Relaxed structures from a DFT study of atomic H adsorbed on Si-terminated MnP-type RhSi(011) (axes b < a < c) precovered with 15.2 F per nm²

They can include metastable forms and reference structures, such as a clean host or a free molecule. Learned potentials proposed many of the starting structures, and made any amorphous part.

A slab (F24HRh48Si48), relaxed in rev-vdW-DF2 with the first 48 atoms held:
121
Lattice="13.2151 0 0 -5.5688 11.9845 0 0 0 22.5" pbc="T T F"
Si 12.645 1.027 6
Si 5.431 1.414 6
Si 7.949 4.023 6
Si 0.735 4.41 6
Si 3.253 7.019 6
Si 9.255 7.406 6
Si -1.443 10.016 6
Si 4.559 10.403 6
Rh 10.353 0.718 6.726
Rh 1.421 2.201 6.726
Rh 5.657 3.714 6.726
Rh 9.94 5.197 6.726
Rh 0.961 6.71 6.726
Rh 5.244 8.194 6.726
Rh -3.735 9.707 6.726
Rh 0.548 11.19 6.726
Rh 3.475 0.243 6.992
Rh 7.711 1.756 6.992
Rh -1.221 3.239 6.992
Rh 3.015 4.752 6.992
Rh 7.298 6.235 6.992
Rh -1.681 7.748 6.992
Rh 2.602 9.231 6.992
Rh 6.838 10.744 6.992
Si 3.701 2.543 7.718
Si 9.702 2.93 7.718
Si -0.995 5.539 7.718
Si 5.006 5.926 7.718
Si 7.524 8.535 7.718
Si 0.31 8.922 7.718
Si 2.828 11.531 7.718
Si -4.386 11.918 7.718
Si 0.161 2.173 8.795
Si 6.162 2.559 8.795
Si 8.68 5.169 8.795
Si 1.466 5.556 8.795
Si 3.984 8.165 8.795
Si -3.23 8.552 8.795
Si -0.712 11.161 8.795
Si 5.289 11.548 8.795
Rh 6.848 0.35 9.521
Rh 11.084 1.863 9.521
Rh 2.152 3.346 9.521
Rh 6.388 4.859 9.521
Rh -2.544 6.343 9.521
Rh 1.692 7.856 9.521
Rh 5.975 9.339 9.521
Rh -3.004 10.852 9.521
Rh 4.229 1.385 9.742
Rh 3.734 5.903 9.743
Rh -0.972 8.893 9.742
Rh 7.562 11.914 9.746
Rh 8.438 2.937 9.796
Rh -0.484 4.364 9.757
Rh 8.045 7.388 9.787
Rh 3.365 10.412 9.785
Si 9.09 0.75 10.539
Si 1.964 1.087 10.472
Si 4.434 3.719 10.482
Si 10.478 4.093 10.503
Si -0.26 6.715 10.496
Si 5.761 7.078 10.505
Si 8.23 9.725 10.508
Si 1.068 10.06 10.475
Si 5.546 0.407 11.623
Si 11.606 0.648 11.595
Si 0.8 3.449 11.642
Si 9.394 6.374 11.623
Si 2.298 6.71 11.62
Si 4.707 9.354 11.604
Si -2.445 9.708 11.645
Si 6.95 3.714 11.659
Rh 2.848 4.407 12.12
Rh 3.236 0.003 12.172
Rh 11.756 2.926 12.166
Rh 7.1 5.998 12.189
Rh -1.806 7.488 12.156
Rh 2.339 8.974 12.201
Rh 6.752 10.396 12.226
Rh 7.557 1.353 12.277
Rh 0.667 1.154 12.377
Rh 5.003 2.69 12.431
Rh -0.121 10.17 12.403
Rh 4.13 11.523 12.389
Rh 9.329 4.222 12.466
Rh 0.346 5.802 12.481
Rh 4.628 7.22 12.469
Rh 8.85 8.617 12.454
H -4.019 11.774 12.802
Si 0.97 7.758 13.743
Si 1.357 11.502 13.736
F 4.279 5.256 13.784
Si 6.083 8.635 13.751
F 8.993 2.417 14.146
Si 10.624 5.106 14.208
Si 1.679 1.999 14.313
F 11.311 2.342 14.301
F -2.453 6.742 14.292
F -0.993 4.794 14.367
F 6.605 5.174 14.422
F 2.54 10.627 14.446
F 10.447 0.149 14.513
F 3.243 1.567 14.465
F 1.808 3.612 14.468
Si 5.415 4.032 14.456
Si -3.888 9.723 14.495
F -2.571 10.679 14.536
F 7.168 7.784 14.621
F -0.235 8.477 14.577
F 6.367 2.76 14.856
F 1.919 7.249 14.938
F 5.196 9.288 14.919
F 8.154 10.683 15.026
F 0.442 11.946 14.969
Si 9.988 1.57 15.207
F 0.948 1.513 15.632
F 9.972 4.718 15.605
F -3.62 8.682 15.663
F 4.582 4.074 15.815
F 8.686 0.947 15.936
F 10.717 2.059 16.53

A slab (F24HRh48Si48), relaxed in rev-vdW-DF2 with the first 48 atoms held:
121
Lattice="13.2151 0 0 -5.5688 11.9845 0 0 0 22.5" pbc="T T F"
Si 12.645 1.027 6
Si 5.431 1.414 6
Si 7.949 4.023 6
Si 0.735 4.41 6
Si 3.253 7.019 6
Si 9.255 7.406 6
Si -1.443 10.016 6
Si 4.559 10.403 6
Rh 10.353 0.718 6.726
Rh 1.421 2.201 6.726
Rh 5.657 3.714 6.726
Rh 9.94 5.197 6.726
Rh 0.961 6.71 6.726
Rh 5.244 8.194 6.726
Rh -3.735 9.707 6.726
Rh 0.548 11.19 6.726
Rh 3.475 0.243 6.992
Rh 7.711 1.756 6.992
Rh -1.221 3.239 6.992
Rh 3.015 4.752 6.992
Rh 7.298 6.235 6.992
Rh -1.681 7.748 6.992
Rh 2.602 9.231 6.992
Rh 6.838 10.744 6.992
Si 3.701 2.543 7.718
Si 9.702 2.93 7.718
Si -0.995 5.539 7.718
Si 5.006 5.926 7.718
Si 7.524 8.535 7.718
Si 0.31 8.922 7.718
Si 2.828 11.531 7.718
Si -4.386 11.918 7.718
Si 0.161 2.173 8.795
Si 6.162 2.559 8.795
Si 8.68 5.169 8.795
Si 1.466 5.556 8.795
Si 3.984 8.165 8.795
Si -3.23 8.552 8.795
Si -0.712 11.161 8.795
Si 5.289 11.548 8.795
Rh 6.848 0.35 9.521
Rh 11.084 1.863 9.521
Rh 2.152 3.346 9.521
Rh 6.388 4.859 9.521
Rh -2.544 6.343 9.521
Rh 1.692 7.856 9.521
Rh 5.975 9.339 9.521
Rh -3.004 10.852 9.521
Rh 4.223 1.383 9.744
Rh -0.479 4.369 9.744
Rh 3.735 5.907 9.731
Rh -0.969 8.893 9.742
Rh 7.56 11.918 9.747
Rh 8.435 2.936 9.79
Rh 8.042 7.385 9.789
Rh 3.369 10.408 9.786
Si 9.087 0.752 10.512
Si 1.96 1.087 10.473
Si 4.44 3.717 10.475
Si 10.48 4.09 10.504
Si -0.256 6.713 10.485
Si 5.76 7.074 10.508
Si 8.226 9.726 10.507
Si 1.074 10.058 10.476
Si 5.515 0.405 11.605
Si 11.61 0.682 11.609
Si 9.382 6.368 11.628
Si 2.324 6.738 11.622
Si 4.709 9.338 11.599
Si -2.445 9.688 11.628
Si 0.83 3.486 11.665
Si 6.943 3.687 11.662
Rh 2.878 4.439 12.112
Rh -1.801 7.473 12.131
Rh 11.785 2.983 12.16
Rh 7.091 5.985 12.186
Rh 2.343 8.998 12.21
Rh 6.747 10.407 12.221
Rh -2.356 11.961 12.173
Rh 7.546 1.313 12.277
Rh 4.117 11.497 12.344
Rh 0.663 1.175 12.375
Rh 4.995 2.687 12.437
Rh 9.28 4.191 12.449
Rh 8.853 8.617 12.449
Rh -0.136 10.166 12.397
Rh 0.368 5.829 12.482
Rh 4.637 7.216 12.483
H -4.062 11.78 12.809
F 4.216 5.217 13.804
Si 1.031 7.774 13.779
Si 6.099 8.647 13.756
Si 1.207 11.535 13.779
F 8.997 1.974 14.186
F -2.25 6.696 14.164
F 3.286 1.741 14.332
Si 1.669 1.995 14.33
Si 10.394 5.136 14.301
F 4.642 11.961 14.335
Si 5.448 4.036 14.442
F 6.539 5.277 14.378
Si -3.854 9.702 14.491
F -2.599 10.745 14.513
F 11.664 1.792 14.595
F 1.589 3.581 14.616
F 7.219 7.815 14.602
F -0.175 8.493 14.607
F -1.386 4.492 14.672
F 2.306 10.818 14.713
F 6.541 2.885 14.848
F 5.773 0.172 14.869
F 5.202 9.256 14.936
F 1.957 7.213 14.966
F 8.153 10.562 15.095
Si 10.197 1.48 15.251
F 9.438 5.341 15.545
F -3.46 8.633 15.597
F 1.146 1.292 15.65
F 4.622 4.009 15.805
F 10.114 2.896 16.036
F 9.981 0.582 16.546

A slab (F24Rh48Si48), relaxed in rev-vdW-DF2 with the first 48 atoms held:
120
Lattice="13.2151 0 0 -5.5688 11.9845 0 0 0 22.5" pbc="T T F"
Si 12.645 1.027 6
Si 5.431 1.414 6
Si 7.949 4.023 6
Si 0.735 4.41 6
Si 3.253 7.019 6
Si 9.255 7.406 6
Si -1.443 10.016 6
Si 4.559 10.403 6
Rh 10.353 0.718 6.726
Rh 1.421 2.201 6.726
Rh 5.657 3.714 6.726
Rh 9.94 5.197 6.726
Rh 0.961 6.71 6.726
Rh 5.244 8.194 6.726
Rh -3.735 9.707 6.726
Rh 0.548 11.19 6.726
Rh 3.475 0.243 6.992
Rh 7.711 1.756 6.992
Rh -1.221 3.239 6.992
Rh 3.015 4.752 6.992
Rh 7.298 6.235 6.992
Rh -1.681 7.748 6.992
Rh 2.602 9.231 6.992
Rh 6.838 10.744 6.992
Si 3.701 2.543 7.718
Si 9.702 2.93 7.718
Si -0.995 5.539 7.718
Si 5.006 5.926 7.718
Si 7.524 8.535 7.718
Si 0.31 8.922 7.718
Si 2.828 11.531 7.718
Si -4.386 11.918 7.718
Si 0.161 2.173 8.795
Si 6.162 2.559 8.795
Si 8.68 5.169 8.795
Si 1.466 5.556 8.795
Si 3.984 8.165 8.795
Si -3.23 8.552 8.795
Si -0.712 11.161 8.795
Si 5.289 11.548 8.795
Rh 6.848 0.35 9.521
Rh 11.084 1.863 9.521
Rh 2.152 3.346 9.521
Rh 6.388 4.859 9.521
Rh -2.544 6.343 9.521
Rh 1.692 7.856 9.521
Rh 5.975 9.339 9.521
Rh -3.004 10.852 9.521
Rh 3.734 5.9 9.743
Rh -0.97 8.888 9.734
Rh 4.229 1.383 9.752
Rh 8.439 2.939 9.799
Rh -0.485 4.361 9.761
Rh 8.046 7.39 9.784
Rh 3.363 10.411 9.786
Rh 7.562 11.916 9.753
Si 9.093 0.752 10.536
Si 1.974 1.087 10.466
Si 4.438 3.713 10.489
Si 10.478 4.092 10.504
Si -0.261 6.71 10.498
Si 5.764 7.075 10.498
Si 8.229 9.736 10.499
Si 1.063 10.063 10.481
Si 5.519 0.403 11.645
Si 11.631 0.639 11.604
Si 0.791 3.409 11.64
Si 9.395 6.385 11.617
Si 2.286 6.694 11.62
Si 4.693 9.345 11.6
Si -2.413 9.707 11.624
Si 6.943 3.716 11.658
Rh 2.836 4.401 12.114
Rh 11.726 2.909 12.173
Rh 7.103 6.006 12.186
Rh -1.806 7.487 12.157
Rh 2.336 8.956 12.195
Rh 6.737 10.374 12.227
Rh -2.333 11.969 12.154
Rh 7.55 1.346 12.265
Rh 0.72 1.18 12.361
Rh 8.856 8.664 12.427
Rh -0.108 10.154 12.422
Rh 4.133 11.522 12.38
Rh 5.008 2.707 12.454
Rh 9.313 4.235 12.461
Rh 0.334 5.781 12.479
Rh 4.625 7.207 12.459
Si 0.938 7.748 13.729
Si 1.37 11.5 13.734
F 4.276 5.254 13.806
Si 6.064 8.607 13.752
F 8.996 2.42 14.145
Si 10.537 5.17 14.226
Si 1.747 2.066 14.273
F 11.316 2.362 14.297
F -2.584 6.805 14.333
Si -4.061 9.976 14.348
F -2.867 11.118 14.297
F 3.352 1.766 14.377
F -1.077 4.869 14.362
F 6.614 5.205 14.431
F 2.554 10.623 14.441
F 10.461 0.163 14.503
F 1.76 3.683 14.465
Si 5.425 4.065 14.48
F 7.196 7.825 14.629
F -0.269 8.477 14.562
F 6.374 2.785 14.861
F 1.88 7.247 14.933
F 5.169 9.256 14.917
F 7.919 10.852 14.896
F 0.467 11.953 14.975
Si 9.995 1.579 15.202
F 1.115 1.508 15.617
F 9.901 4.74 15.618
F -3.597 9.071 15.567
F 8.702 0.945 15.935
F 4.621 4.116 15.854
F 10.725 2.072 16.523
